First-principles data

Formula	Case	Theory	Remark	Workfunction [eV]
LaBr2	isolated sheet, in-plane ε_xx = ε_yy = +1%	PBEsol	-	4.02
MoReTe4	sheet, +2.4% uniaxial strain along a shortest lattice vector, other dimensions held	LDA	-	4.68
ZrTaSe4	sheet, +0.8% biaxial strain in its plane	LDA	-	5.21
VNbS4	sheet	r²SCAN	-	6.11
WSnS4	isolated sheet	rSCAN	-	6.13
MoTiS2Se2	isolated sheet	PBE	doubtful	5.42
CdGaAlS4	isolated sheet, at the lattice parameters of AlGaMgS4	optB88-vdW	doubtful	6.61
WNb3S4Se4	isolated sheet, +3% in-plane uniaxial strain perpendicular to the shortest lattice vector	WC	doubtful	5.61
SnMo3Se8	isolated sheet	r²SCAN	doubtful	5.41
NbWO4	sheet	PBE	-	7.14
GeBiInTe4	sheet	r²SCAN	doubtful	5.12
CuC2N2Te2	sheet	LDA	doubtful	4.24
HfSnSe2Te2	sheet, +1% biaxial strain in its plane	MS2	doubtful	5.41
GeBi2S2Te2	sheet, +0.5% biaxial strain in its plane	PBE+SOC	doubtful	5.39
TiSSe	isolated sheet	HSE06	doubtful: this k-mesh is coarse for a metal	5.19
NiO	isolated sheet, in-plane ε_xx = ε_yy = -2%	PBE	-	4.76
CdC12	sheet	PBEsol	-	4.32
CrTe2	isolated sheet, ε_xx = +1.6%, other strain components zero, x ∥ shortest lattice vector	PBE	-	5.09
NbSe2	isolated sheet, -1.2% in-plane uniaxial strain perpendicular to the shortest lattice vector	rSCAN	-	5.69
SnCuO2	isolated sheet	PBE+D3	-	5.04
ReWS3Se	isolated sheet	PBEsol	doubtful	4.43
TaHf3Se8	isolated sheet	PBEsol	-	4.99
Au2Se2Te	sheet	HSE06	doubtful: this k-mesh is coarse for a metal	5.04
NiTe	isolated sheet, in-plane ε_xx = ε_yy = +3.6%	LDA	-	4.53